We ran PBEsol on Bi5Sb3Se12 (Pm) and found that its mean atomic volume is 27 Å^3/atom.
We ran PBE on NbO10Ta3 (Pmm2) and found that its electron effective mass m* is 0.59 m_e.
Measurements on unstrained Al2Sc (Fd-3m) find a density of 3.017 g/cm³ (X-ray density). When cubic Laves phase Al2Sc (+3% equibiaxial strain in (001)) is calculated with PBEsol, the density is 2.937 g/cm3, the average nearest-neighbor distance is 2.828 angstrom, the shortest Sc nearest-neighbour distance is 3.109 angstrom, the d_max from Sc to its first coordination shell is 3.313 angstrom and the strain perpendicular to the (001) plane is -1.127 %.
We ran PBE+U on Cs6Ge2MnO8 (P-1) and found that its unit-cell parameter a is 7.096 angstrom, its cell length b is 7.486 angstrom and its c is 8.423 angstrom.
We ran PBEsol on Co2Fe3Ni7 (Amm2) ([001] axis strained by +2%, remaining dimensions unchanged) and found that its total magnetic moment per atom is 1.3 μ_B/atom.
We ran PBEsol on GeO8Si2Sn (Imm2) (+1.2% equibiaxial strain in (100)) and found that its d_max from Ge to its first coordination shell is 1.950 angstrom and its strain perpendicular to the (100) plane is -0.476 %.
When C2SiTi (Cm) is calculated with SevenNet-0 (machine-learned potential), the formation energy from the elements is -0.2 eV atom⁻¹.
We ran PBEsol on O4TiZr (P2/c) (-1.2% equibiaxial strain in (001)) and found that its strain energy is 3.080 meV atom⁻¹ and its mean in-plane normal stress in the tension-positive convention is -3.088 GPa.
When Al2GaInN4 (Pm) (+1% equibiaxial strain in (001)) is calculated with PBE, the unit-cell parameter a is 5.319 angstrom, the cell length b is 3.278 angstrom, the c is 5.650 angstrom, the density is 4.964 g/cm3, the average nearest-neighbor distance is 1.943 angstrom and the shortest In nearest-neighbour distance is 2.112 angstrom.
We ran PET-OMat-S (machine-learned potential) on BInLa3 (Pm-3m) (at the lattice parameters of La3InC) and found that its longitudinal sound velocity v_l (polycrystalline) is 3.541 km s⁻¹, its speed of sound (shear waves, polycrystal) is 1.775 km s⁻¹ and its θ_D from the mean sound velocity is 193.4 K.
When W3ZrS4Te4 (P3m1) is calculated with PBE+D3(BJ), the calculated E_g is 0.0 eV.
When 1T-Se2Ta (-3% biaxial (0001) strain at constant perpendicular cell length) is calculated with PBE+D3(BJ) (remark: without LO-TO splitting), the highest phonon wavenumber at q = 0 (without LO–TO splitting) is 280 1/cm.